Simulation summary

When Mg4NiRhPd2Sb4 (space group I222, No. 23) is calculated with HISS, the near-Fermi-level density of states (DOS, window half-width ≈ 0.4 eV) is 0.344 states/eV per atom.
We ran DFT (PBEsol) on BaNb5O8 (space group P4/m) (+1.5% biaxial strain in the (001) plane, other dimensions held) and found that its near-Fermi-level density of states (DOS, window half-width ≈ 0.4 eV) is 0.201 states/eV per atom, its strain energy E_s is 7.437 meV per atom and its average in-plane stress (σ_xx + σ_yy)/2 (tensile > 0) is 5.956 GPa.
When Nb5Al3C (space group P63/mcm, No. 193) is calculated with MS0, the near-Fermi-level density of states (DOS, window half-width ≈ 0.4 eV) is 0.484 states/eV per atom.
When Ti2PtSiGe (space group Cmmm, No. 65) is calculated with HISS+SOC (remark: doubtful: the average over energy may be far from the value at the Fermi level itself, and can even change the other way), the near-Fermi-level density of states (DOS, window half-width ≈ 0.4 eV) is 0.372 states/eV per atom.